Computed values

Q: What does PBEsol give for CoSc6Te2 [P-62m]?
A: The formation energy is -0.7 eV per atom.

Q: What does PET-OMat-S (machine-learned potential) give for NiPdB2 [Pmn2_1]?
A: The formation energy is -0.1 eV per atom.

Q: What does PET-OMat-S (machine-learned potential) give for In4NPAs2 [P1] (P1 order with 58% unlike pairs)?
A: The formation energy is -0.1 eV per atom.

Q: What does PBEsol give for Pb3Ti2SnO9 [Cm]?
A: The formation energy is -2.1 eV per atom.